According to r2SCAN + SOC, Li₂PtH₂ (Immm, No. 71) (r²SCAN geometry, a < b < c setting) has a ballistic conductance per area (across the (001) plane) of 0.0620 ×10¹⁵ S/m², a ballistic conductance per area (across the (100) plane) of 0.342 ×10¹⁵ S/m², a ballistic conductance per area (across the (010) plane) of 0.263 ×10¹⁵ S/m², a ballistic conductance per area (across the (110) plane) of 0.359 ×10¹⁵ S/m², a ballistic conductance per area (across the (101) plane) of 0.328 ×10¹⁵ S/m² and a ballistic conductance per area (across the (011) plane) of 0.251 ×10¹⁵ S/m².
At the LAK level, LuNiAl (P6̄2m, No. 189) (r2SCAN-relaxed structure) shows a ballistic conductance per area (across the (0001) plane) of 0.808 ×10¹⁵ S/m², a ballistic conductance per area (across the (10-10) plane) of 0.457 ×10¹⁵ S/m², a ballistic conductance per area (across the (11-20) plane) of 0.467 ×10¹⁵ S/m² and a ballistic conductance per area (across the (10-11) plane) of 0.792 ×10¹⁵ S/m².
According to r2SCAN, LaIr₃ (R3̄m, No. 166) (r2SCAN-relaxed structure) has a ballistic conductance per area (across the (0001) plane) of 0.423 ×10¹⁵ S/m², a ballistic conductance per area (across the (10-10) plane) of 0.444 ×10¹⁵ S/m², a ballistic conductance per area (across the (11-20) plane) of 0.443 ×10¹⁵ S/m² and a ballistic conductance per area (across the (10-11) plane) of 0.445 ×10¹⁵ S/m².
At the LAK level, TlCu₆S₄ (I4/mmm, No. 139) (r2SCAN-relaxed structure) shows a ballistic conductance per area (across the (001) plane) of 0.0900 ×10¹⁵ S/m², a ballistic conductance per area (across the (100) plane) of 0.265 ×10¹⁵ S/m², a ballistic conductance per area (across the (110) plane) of 0.234 ×10¹⁵ S/m², a ballistic conductance per area (across the (101) plane) of 0.262 ×10¹⁵ S/m² and a ballistic conductance per area (across the (111) plane) of 0.233 ×10¹⁵ S/m².
At the PBEsol level, B19 MoRh (Pmma) (r2SCAN structure, axes b < a < c) (remark: the lattice has imaginary phonons at 295 K in one or more functionals) shows a ballistic conductance per area (across the (111) plane) of 1.25 ×10¹⁵ S/m².
According to LAK, YPdGa (Pnma) (r2SCAN structure, axes b < a < c) has a ballistic conductance per area (across the (111) plane) of 0.493 ×10¹⁵ S/m².
At the LAK level, Nb₃B₄ (Immm, No. 71) (r²SCAN geometry, a < b < c setting) shows a ballistic conductance per area (across the (001) plane) of 0.613 ×10¹⁵ S/m², a ballistic conductance per area (across the (100) plane) of 0.806 ×10¹⁵ S/m², a ballistic conductance per area (across the (010) plane) of 0.712 ×10¹⁵ S/m², a ballistic conductance per area (across the (110) plane) of 0.723 ×10¹⁵ S/m², a ballistic conductance per area (across the (101) plane) of 0.799 ×10¹⁵ S/m² and a ballistic conductance per area (across the (011) plane) of 0.707 ×10¹⁵ S/m².
At the TASK level, hexagonal close-packed Pb (remark: not checked against measurements; the lattice has imaginary phonons at 295 K in one or more functionals) shows a ballistic conductance per area (across the (0001) plane) of 0.888 ×10¹⁵ S/m², a ballistic conductance per area (across the (10-10) plane) of 0.822 ×10¹⁵ S/m², a ballistic conductance per area (across the (11-20) plane) of 0.797 ×10¹⁵ S/m², a ballistic conductance per area (across the (10-11) plane) of 0.873 ×10¹⁵ S/m² and a ballistic conductance per area (mean over all planes) of 0.865 ×10¹⁵ S/m².
According to r2SCAN, Rb₂Zn₅Sb₄ (Cmcm, No. 63) (at the r2SCAN equilibrium geometry, lattice constants ordered b < a < c) (remark: without dispersion, so weakly bound layers or chains may lie too far apart; its Fermi surface is small, so slight doping could change this greatly; it has a gap, or nearly one, in some functional, so may be no metal) has a ballistic conductance per area (across the (001) plane) of 0.0111 ×10¹⁵ S/m², a ballistic conductance per area (across the (100) plane) of 0.0155 ×10¹⁵ S/m², a ballistic conductance per area (across the (010) plane) of 0.00937 ×10¹⁵ S/m², a ballistic conductance per area (across the (110) plane) of 0.0117 ×10¹⁵ S/m², a ballistic conductance per area (across the (101) plane) of 0.0144 ×10¹⁵ S/m² and a ballistic conductance per area (across the (011) plane) of 0.00995 ×10¹⁵ S/m².
At the HSE06 level, YPd (Cmcm, No. 63) (remark: not checked against measurements) shows a ballistic conductance per area (across the (001) plane) of 0.738 ×10¹⁵ S/m², a ballistic conductance per area (across the (100) plane) of 0.546 ×10¹⁵ S/m², a ballistic conductance per area (across the (010) plane) of 0.393 ×10¹⁵ S/m², a ballistic conductance per area (across the (110) plane) of 0.550 ×10¹⁵ S/m², a ballistic conductance per area (across the (101) plane) of 0.676 ×10¹⁵ S/m² and a ballistic conductance per area (across the (011) plane) of 0.693 ×10¹⁵ S/m².
According to r2SCAN, Mg₃Pt (P6₃/mmc, No. 194) (r2SCAN-relaxed structure) has a ballistic conductance per area (across the (0001) plane) of 0.671 ×10¹⁵ S/m², a ballistic conductance per area (across the (10-10) plane) of 0.656 ×10¹⁵ S/m², a ballistic conductance per area (across the (11-20) plane) of 0.641 ×10¹⁵ S/m² and a ballistic conductance per area (across the (10-11) plane) of 0.683 ×10¹⁵ S/m².
According to HSE06, FeB-type TiB (remark: not checked against measurements) has a ballistic conductance per area (across the (111) plane) of 0.845 ×10¹⁵ S/m² and a ballistic conductance per area (mean over all planes) of 0.700 ×10¹⁵ S/m².
According to r2SCAN, NiGa₅ (I4/mcm, No. 140) (r2SCAN-relaxed structure) has a ballistic conductance per area (across the (001) plane) of 0.549 ×10¹⁵ S/m², a ballistic conductance per area (across the (100) plane) of 0.305 ×10¹⁵ S/m², a ballistic conductance per area (across the (110) plane) of 0.282 ×10¹⁵ S/m², a ballistic conductance per area (across the (101) plane) of 0.415 ×10¹⁵ S/m² and a ballistic conductance per area (across the (111) plane) of 0.377 ×10¹⁵ S/m².
At the r2SCAN level, cubic CsHgCl₃ (Pm3̄m, No. 221) (r2SCAN-relaxed structure) (remark: without dispersion, so weakly bound layers or chains may lie too far apart; its Fermi surface is small, so slight doping could change this greatly; it has a gap, or nearly one, in some functional, so may be no metal) shows a ballistic conductance per area (across the (001) plane) of 0.00894 ×10¹⁵ S/m², a ballistic conductance per area (across the (110) plane) of 0.00976 ×10¹⁵ S/m² and a ballistic conductance per area (across the (111) plane) of 0.00984 ×10¹⁵ S/m².
At the HSE06 level, BaRh₃Pb₆ (Cmcm, No. 63) (crystal structure from r2SCAN, cell edges c, a, b in order of increasing length) shows a ballistic conductance per area (across the (001) plane) of 0.428 ×10¹⁵ S/m², a ballistic conductance per area (across the (100) plane) of 0.267 ×10¹⁵ S/m², a ballistic conductance per area (across the (010) plane) of 0.0938 ×10¹⁵ S/m², a ballistic conductance per area (across the (110) plane) of 0.258 ×10¹⁵ S/m², a ballistic conductance per area (across the (101) plane) of 0.399 ×10¹⁵ S/m² and a ballistic conductance per area (across the (011) plane) of 0.423 ×10¹⁵ S/m².
According to LAK, face-centered cubic Ba (r2SCAN-relaxed structure) (remark: the lattice has imaginary phonons at 295 K in one or more functionals) has a ballistic conductance per area (across the (001) plane) of 0.102 ×10¹⁵ S/m², a ballistic conductance per area (across the (110) plane) of 0.0995 ×10¹⁵ S/m² and a ballistic conductance per area (across the (111) plane) of 0.0943 ×10¹⁵ S/m².